Computed values

wurtzite GaP (space group P6$_3$mc, #186) / r2SCAN+rVV10 / mean electron mass: 0.32 electron masses [measured: GaP (zincblende, F-43m): electron mass = 0.35 m_e]
Bi12SiO20 (space group I23) / HSE06 with spin-orbit coupling where it matters, over all directions / mean electron mass: 0.94 electron masses [measured: electron mass = 14 m_e (photocarrier kinetic response)]
pyrochlore Y$_2$Ti$_2$O$_7$ / HSE06 with spin-orbit coupling where it matters, over all directions / mean electron mass: 1.12 electron masses
CdZn2O3 (space group Cc) / r2SCAN, without spin-orbit coupling, over all directions / mean electron mass: 0.14 electron masses
SrSnS$_3$ (space group Pnma, #62) / r2SCAN, without spin-orbit coupling, over all directions / mean electron mass: 0.66 electron masses
hexagonal Li$_2$O$_2$ (space group P6$_3$/mmc, #194) / r2SCAN, without spin-orbit coupling, over all directions / mean electron mass: 0.94 electron masses
cubic BaSnO$_3$ (space group Pm$\bar{3}$m, #221) / r2SCAN+rVV10 / mean electron mass: 0.20 electron masses [measured: BaSnO3 (cubic perovskite, Pm-3m): electron mass = 0.19 m_e (film, 1.6e+19 carriers per cm³, n-type doped)]
SrZr$_2$O$_5$ (space group Pnma, #62) / HSE06 with spin-orbit coupling where it matters, over all directions / mean electron mass: 1.01 electron masses
Al4GeC4 (space group P63mc) / r2SCAN, without spin-orbit coupling, over all directions / mean electron mass: 0.31 electron masses
BaSrTi$_2$O$_6$ (space group P4/mmm, #123) / HSE06 with spin-orbit coupling where it matters, over all directions / mean electron mass: 0.70 electron masses
CaSn4Te5 (space group R-3m) / r2SCAN, over all directions / mean electron mass: 0.35 electron masses
Li$_2$GeO$_3$ (space group Cmc2$_1$, #36) / r2SCAN, without spin-orbit coupling, over all directions / mean electron mass: 0.54 electron masses
BaAuO2 (space group C2/m) / r2SCAN, without spin-orbit coupling, over all directions / mean electron mass: 1.66 electron masses
CaGa$_4$O$_7$ (space group C2/c, #15) / r2SCAN / mean electron mass: 0.38 electron masses
margarosanite (Ca$_2$PbSi$_3$O$_9$) / r2SCAN+rVV10 / mean electron mass: 1.22 electron masses
Pb$_6$SiO$_8$ (space group F$\bar{4}$3m, #216) / HSE06 with spin-orbit coupling where it matters, over all directions / mean electron mass: 0.54 electron masses
Ba$_3$Hf$_2$O$_7$ (space group I4/mmm, #139) / HSE06 with spin-orbit coupling where it matters, over all directions / mean electron mass: 0.62 electron masses
Mg$_2$GaSbN$_4$ (space group Pmn2$_1$, #31) / r2SCAN, without spin-orbit coupling, over all directions / mean electron mass: 0.21 electron masses
tetragonal Sr$_2$ZnMoO$_6$ / HSE06 with spin-orbit coupling where it matters, over all directions / mean electron mass: 1.78 electron masses
cubic PbTiO$_3$ (space group Pm$\bar{3}$m, #221) / r2SCAN, without spin-orbit coupling, over all directions / mean electron mass: 0.76 electron masses
BaTe2 (space group I4/mcm) / r2SCAN+rVV10 / mean electron mass: 0.46 electron masses
Mg$_2$HgS$_3$ (space group Cmc2$_1$, #36) / r2SCAN / mean electron mass: 0.29 electron masses
AgMo$_2$SbO$_8$ (space group C2/m, #12) / r2SCAN+rVV10 / mean electron mass: 6.44 electron masses
pyrochlore Cd$_2$Sb$_2$O$_7$ / HSE06 with spin-orbit coupling where it matters, over all directions / mean electron mass: 0.25 electron masses
Sr$_2$CdZnS$_4$ (space group I$\bar{4}$2m, #121) / r2SCAN, without spin-orbit coupling, over all directions / mean electron mass: 0.27 electron masses
BaSnS3 (space group Pnma) / r2SCAN+rVV10, without spin-orbit coupling, over all directions / mean electron mass: 0.76 electron masses
BaCdPF (space group P4/nmm) / r2SCAN+rVV10, without spin-orbit coupling, over all directions / mean electron mass: 0.30 electron masses
ZnBeSi2N4 (space group I-4) / r2SCAN, without spin-orbit coupling, over all directions / mean electron mass: 0.44 electron masses
AgAlTe$_2$ (space group I$\bar{4}$2d, #122) / r2SCAN+rVV10 / mean electron mass: 0.15 electron masses
GaAl$_3$N$_4$ (space group Pm, #6) / r2SCAN / mean electron mass: 0.30 electron masses
Ag$_2$SiTe$_2$Se (space group Cmc2$_1$, #36) / r2SCAN+rVV10, without spin-orbit coupling, over all directions / mean electron mass: 0.15 electron masses
BaGa4O7 (space group C2/c) / r2SCAN / mean electron mass: 0.38 electron masses